hafnium diboride in P6/mmm, No. 191, vacancy-assisted K migration, Hf-site substitutional–vacancy pair, vacancy also on the Hf site by PBEsol on r2SCAN geometries (remark: not checked against measurements; activation energies built on it missed their lab check) => migration energy in the (001) plane 5.44 eV, upper limit on the migration energy for diffusion in all three dimensions 8.88 eV, E_saddle,max (solute hops) − E_min (solute–vacancy pair) 1.99 eV
RhAl in Pm-3m, La migration by the vacancy mechanism, on Rh's site, paired with a vacancy of Rh by RPBE on r2SCAN geometries (remark: not checked against measurements; an upper bound; activation energies built on it missed their lab check) => migration barrier in all three dimensions 3.10 eV, E_saddle,max (solute hops) − E_min (solute–vacancy pair) 0.53 eV
diffusion of the interstitial F along the Σ3 (112)[1-10] symmetric tilt grain boundary in L12 Al3Sc by DFT (r2SCAN) (remark: not checked against measurements) => E_m along [1-10] 0.72 eV, E_m along [11-1] 1.28 eV, lowest activation energy for migration along the boundary minus that in the bulk 0.13 eV, migration barrier in the easiest direction minus the bulk's, plus the segregation energy -0.99 eV
Ti2AlN in P63/mmc, No. 194, vanadium interstitial migration by PBEsol on r2SCAN geometries (remark: not checked against measurements) => migration energy in the (001) plane 0.41 eV, upper limit on the migration energy for diffusion in all three dimensions 5.31 eV, formation energy of the highest transition state for V migration, referenced to bulk V 3.72 eV